Calculated properties

cuprite (Cu2O), Zn incorporated on the Cu sublattice next to Zn incorporated on the Cu sublattice (Zn_Cu–Zn_Cu), ground-state configuration in each charge state by HSE06 (remark: not checked against measurements) -> relaxation volume (charge 0) 6.0 Å³, slope of the formation energy with tensile biaxial strain in the (001) plane (charge 0, minimum over orientations) -40 meV/%, slope of the formation energy with tensile biaxial strain in the (001) plane (charge 0, maximum over orientations) 1 meV/%, slope of the formation energy with tensile strain under uniaxial stress along [110] (charge 0, minimum over orientations) -30 meV/%, slope of the formation energy with tensile strain under uniaxial stress along [110] (charge 0, maximum over orientations) 3 meV/%
Zn_2 on TiN(111):O, with O in all sites of the next N layer, lowest-energy non-flat-lying structure by r2SCAN+rVV10 (remark: an idealized termination) -> shortest Zn-Zn distance within the cluster 2.40 Å, shortest distance to a surface O atom 2.08 Å, net Bader charge on the cluster 1.03 e, net Hirshfeld spin moment on the cluster 0.5 μB, adhesion energy against the free cluster frozen in this shape (positive if bound) 1.32 eV
amorphous In-Ga-O with In:Ga = 1:2, H atom (neighbours Ga at 1.58 Å (which has 3 O), Ga at 2.13 Å (3 O); nearest O at 2.58 and 2.76 Å) at an O vacancy holding one H (charge 0; as H on metal; the missing O was bonded to 1 In and 2 Ga; nearest metals Ga at 1.8 Å, Ga at 1.9 Å, In at 2.5 Å, In at 3.3 Å and Ga at 3.4 Å) by LAK on r2SCAN geometries (remark: not checked against measurements; a learned potential made the glass; this form is never the stable one in HSE06) -> isotropic ¹H hyperfine coupling 48.8 MHz, principal ¹H hyperfine value (smallest in size) 39.2 MHz, principal ¹H hyperfine value (middle in size) 39.8 MHz, principal ¹H hyperfine value (largest in size) 67.5 MHz
monoclinic HfO2 (P21/c), W on Hf's site next to a vacancy of O, charge +2, spin 1, on the O site with 3 Hf at a mean 2.08 Å, about C1 symmetry, nucleus: W with 6 O at 1.93 to 2.23 Å, part of the defect and with the most spin by r2SCAN on HSE06 geometries -> net spin on the atom (in its Voronoi cell) 1.329 electrons
the gas-phase dissociative ionization e⁻ + La(NH2)(NMe2)2 → La(NH2)(NMe2) + NMe2⁺ (rearranged) + 2 e⁻ by PBE0-D3(BJ)//ωB97X-D3(BJ) (remark: not checked against measurements) -> thermochemical threshold energy at 0 K 9.22 eV
a-HfO2 on monolayer WSe2, O atom (bonded to 4 Hf at 2.12 to 2.26 Å; 2.4 Å from the defect's centre; 6.5 Å into the amorphous HfO2 from the interface) at an O vacancy (charge 0; 4.2 Å into the amorphous HfO2 from the interface) in a stack by r2SCAN ΔSCF on HSE06+D3(BJ) geometries (remark: atoms' shifts narrowly missed their lab check; one small model of the interface) -> core-level O 1s binding-energy shift (relative to the same atom without the defect) 0.24 eV
adsorbate-free Si(111)-2×2 surface with adatoms, band of the rock of AsH2 bonded to Si (one mode per cell) at the reacting site after the step AsH3(g) → AsH2* + H* (at an adatom and the nearest rest atom (bare Si and bare Si)), lateral cell size 1.5 nm² by PBEsol (remark: the product may have lower forms) -> harmonic wavenumber 568 cm-1
beta-Si3N4 (P63/m, #176), O incorporated on the N sublattice next to B incorporated on the Si sublattice (O_N–B_Si), N sublattice position coordinated by 3 Si atoms, mean separation 1.74 Å, total spin magnetization 1 μB (charge state -1), 0 μB (charge state -2), metastable state of the -1 defect by HISS (remark: one charge is never the lowest (negative U); the pair isn't bound at some charges; such barriers missed their lab check, and real ones can be far lower) -> classical capture barrier from the configuration-coordinate curves (electron capture at charge -1) 0.00 eV, Marcus capture barrier (electron capture at charge -1) 0.00 eV, Marcus capture barrier (hole capture at charge -2) 1.10 eV
the reaction MoCp2Cl2(g) + 6 HCHO(g) → Mo(s) + 5 C2H2(g) + 6 CO(g) + 5 H2(g) + 2 HCl(g) by CCSD(T) with measured sublimation enthalpies -> reaction enthalpy at 298 K 9.79 eV
amorphous Ga-Zn-O with Ga:Zn = 5:1, O atom (bonded to 2 Ga and 1 Zn; 2.66 Å from the defect) at an O vacancy holding one H (charge -1; as H on metal; the missing O was bonded to 3 Ga; nearest metals Ga at 1.9 Å, Ga at 2.0 Å, Ga at 2.5 Å, Ga at 2.9 Å and Zn at 3.0 Å) by LAK on r2SCAN geometries (remark: such values missed their lab check; a learned potential made the glass; metals trap two of the electrons; includes a lasting rearrangement of the glass) -> quadrupole coupling C_Q of ¹⁷O 4.25 MHz
α-cristobalite SiO2(101) with 4.9 single silanols per nm², band of the Si-O stretch of O bonded to Hf and Si (mixed with the Hf-O stretch of O bonded to Hf and Si; one mode per cell) at the reacting site after the step O-H* + HfI4 → O-HfI3* + HI, 1.6 nm² cell by r2SCAN+rVV10 (remark: the product may have lower forms) -> mean length of the stretching bonds 1.622 Å, Cartesian force constant between the bond's two atoms (along the bond) 22.3 eV/Å², share of the named motion in the band 51 %
clean MgO(100), intact adsorbed Hf(NEtMe)4, surface concentration Γ = 0.71 nm⁻² by r2SCAN on r2SCAN+rVV10 geometries -> shift of the vacuum level by the adsorbate (relative to the adsorbate-free surface) -0.04 eV
Cu(iPr-amd) adsorbed on Al/Cu-terminated θ-CuAl2(101), iPr-amd: N,N'-diisopropylacetamidinate by rev-vdW-DF2 -> zero-point energy change on adsorption 0.08 eV, net Bader charge on the adsorbate -1.42 e, work function change on adsorption (one adsorbate per 1.88 nm²) -0.77 eV, highest harmonic wavenumber of the adsorbate 3072 cm-1
InP, O incorporated on the P sublattice next to N incorporated on the P sublattice (O_P–N_P), charge 0, spin 1/2, about Cs symmetry, nucleus: N with 4 In at 2.23 to 2.25 Å, part of the defect, 2.25 Å from the atom with the most spin by r2SCAN on HSE06 geometries (remark: in a test radical the isotropic part was over 25% off the all-electron value) -> isotropic ¹⁴N hyperfine coupling a 46.7 MHz, axial ¹⁴N hyperfine coupling b (A∥ = a + 2b) 3.48 MHz
layered hexagonal (held flat) GaN with Zn on 8.33% of the cation sites and Si on 8.33% of the cation sites, clamped to the wurtzite phase's (0001) plane at +2% biaxial strain, one quasi-random Ga40Zn4Si4N48 cell by LDA (remark: not checked against measurements) -> energy relative to the wurtzite film 451.0 meV per formula unit
C on Si's site near the interface of SiO2 on 4H-SiC(11-20), 0.9 Å into the 4H-SiC from interface 1, at a site bonded to 3 C + 1 O by r²SCAN (remark: one site in one model; shallow levels aren't counted) -> stable charge with the Fermi level at the VBM of 4H-SiC 0.00 e, stable charge with the Fermi level at the CBM of 4H-SiC -1 e
amorphous Ta2O5 with 4.7 OH per nm², N atom (in C4H12HfN2; bonded to 2 C and Hf; one of 2 alike) of the adsorbed product of the step O-H* + O-Hf(NMe2)3* → (O)2Hf(NMe2)2* + HNMe2 (earlier: Hf(NMe2)4 binds at O-H and loses NMe2 as HNMe2), coverage 0.79 per nm² by r2SCAN ΔSCF on r2SCAN+rVV10 geometries (remark: not checked against measurements; one small patch, and a learned potential made the glass; the surface is metastable, as it has a lower form; the product may have lower forms) -> core-level N 1s binding-energy shift (relative to N bonded to 2 C and Hf in gaseous Hf(NMe2)4) -0.36 eV, initial-state part of the N 1s shift (relative to N bonded to 2 C and Hf in gaseous Hf(NMe2)4) 0.39 eV, final-state (screening) part of the N 1s shift (relative to N bonded to 2 C and Hf in gaseous Hf(NMe2)4) -0.75 eV
(1-102) face of alpha-phase Al2O3, hydroxylated to 4.1 terminally bound and 4.1 bridge-bonded OH per nm², surface O atom (bonded to 3 Al; 2.5 Å below the adsorbate-free surface's top heavy atom; one of 2 alike) beside intact adsorbed acetic acid, surface concentration Γ = 0.82 nm⁻² by r2SCAN+rVV10 (remark: a bond of the surface opens) -> shortest bond length O-Al 1.77 Å, longest bond length O-Al 1.81 Å
NbSi2 (P6222, #180), interstitial Ga (Ga_i) diffusion by r²SCAN -> magnetic moment of Ga (at the transition state) 0 μB, relaxation volume (at the transition state) 19.4 Å³, shortest Ga-Si distance (at the transition state) 2.27 Å, shortest Ga-Nb distance (at the transition state) 2.53 Å
CHOH on Ru(0001) + 1.9 chd/nm² precoverage, 1.59 nm² cell, chd: 1,3-cyclohexadiene by optB88-vdW//rev-vdW-DF2 (remark: the same calculation in rev-vdW-DF2 missed its lab check on clean surfaces; an adsorbed state may be short-lived) -> formation energy (against CH4(g), H2O(g) and H2(g)) 1.25 eV
clean rutile TiO2 (110) surface, ordered monolayer of the thiol C11H24S (R-SH → RS* + H*, R = undecyl, H* on a surface anion) by r2SCAN+rVV10 on rev-vdW-DF2 geometries (remark: this kind of calculation missed its lab check; sensitive to the slab's thickness; at one density or more, not every molecule is bonded to the surface; at one density or more, protons moved, so the layer isn't quite the equation's product) -> packing density with the lowest energy per molecule (out of 2.61, 3.49 and 5.23) 2.61 molecules/nm²
GaAl3P4 (P-43m), interstitial Ru, an ordered alloy by HSE06 (remark: a lower state may be missing; less sure for a partly filled d or f shell; this method missed its lab check) -> transition level above valence band (+2/+1) 0.73 eV, transition level below conduction band (+2/+1) 1.57 eV, transition level above valence band (+1/0) 1.30 eV, transition level below conduction band (+1/0) 1.01 eV
wurtzite ZnO with Ga on 12.5% of the cation sites and compensating vacancies on 6.25% of the cation sites, stress-free, one quasi-random Zn39Ga6O48 cell, uniform polarization reversal through the layered hexagonal structure by r²SCAN -> spontaneous polarization (half the charge switched along c) 80.1 μC/cm²
elementary step CH3CH* + O* → CH3C* + OH* on Rh(100) by harmonic transition-state theory on RPBE//rev-vdW-DF2 -> log10 of the forward rate constant in s⁻¹ (200 °C, per site at unit coverages) 7.0, log10 of the forward rate constant in s⁻¹ (300 °C, per site at unit coverages) 7.9, log10 of the forward rate constant in s⁻¹ (400 °C, per site at unit coverages) 8.6, log10 of the backward rate constant in s⁻¹ (300 °C, per site at unit coverages) 0.3